Computed values

- single hafnium adatom at the B-type step edge, with its triangular microfacet, on copper (111): r²SCAN+rVV10 (remark: this method missed its lab check on metal adatoms; the adatom is metastable, as it's lower once it enters or rearranges the surface) energy change on adsorbing a free atom at the step's foot (negative if bound) -5.724 eV
- homoepitaxial Ni adatom at a close-packed step on Ni(100): r²SCAN+rVV10 (remark: this method missed its lab check on metal adatoms) energy change on adsorbing a free atom at the step's foot (negative if bound) -4.540 eV